Formula & Symmetry & Case & Theory & Formation energy [eV] \\
\hline
K2Ag2Zn15 & R-3m, #166 & neutral missing Zn atom (VZn), Zn-rich & DFT (r2SCAN) & 0.49 \\
Sr6CdZr(BO3)6 & R-3, #148 & neutral missing O atom (VO), O-rich & DFT (r2SCAN) & 5.77 \\
Gd2Pd2In & P4/mbm, #127 & neutral missing Pd atom (VPd), Pd-rich & DFT (r2SCAN) & 1.63 \\
Sr2CoSi2O7 & P-421m & neutral O vacancy, O-rich & r2SCAN+U & 5.66 \\
AgPdO2 & P2/m, #10 & neutral missing O atom (VO), O-rich & DFT (r2SCAN) & 1.94 \\
ThRh2In2 & Cmc21, #36 & neutral missing Th atom (VTh), Th-rich & DFT (r2SCAN) & 4.69 \\
Cs2HgF & C2/m, #12 & neutral missing F atom (VF), F-rich & r2SCAN+rVV10 & 5.92 \\
CdZn3Te4 & P-4m2, #115 & neutral missing Te atom (VTe), Te-rich & r2SCAN+rVV10 & 2.64 \\
chalcopyrite copper aluminum ditelluride & - & neutral missing Cu atom (VCu), Cu-rich & DFT (r2SCAN) & 0.23 \\
Zr2CuGe2 & C2/m, #12 & neutral missing Zr atom (VZr), Zr-rich & DFT (r2SCAN) & 3.03 \\
Ti5Si & R32, #155 & neutral missing Ti atom (VTi), Ti-rich & DFT (r2SCAN) & 2.02 \\
cobalt blue (CoAl2O4) & - & neutral missing O atom (VO), O-rich & DFT (r2SCAN) & 6.44 \\
ZnInAsSe & R3m, #160 & neutral missing In atom (VIn), In-rich & r2SCAN+rVV10 & 3.46 \\
GaRuO4 & I41md, #109 & neutral missing O atom (VO), O-rich & DFT (r2SCAN) & 2.29 \\
Cu3Ir3S8 & R-3m & neutral S vacancy, S-rich & DFT (r2SCAN) & 1.83 \\
Nb2SiC & P63/mmc, #194 & neutral missing Si atom (VSi), Si-rich & DFT (r2SCAN) & 1.70 \\